Compound & System & Functional & Remark & Energy of solution at the energetically preferred site (w.r.t. the free gas, negative means bound, median of 5 model cells) [eV] \\
\hline
amorphous phase of SiO$_2$ & one HCl molecule & r2SCAN on r2SCAN+rVV10 geometries & not checked against measurements; a learned potential made the glass & -0.19 \\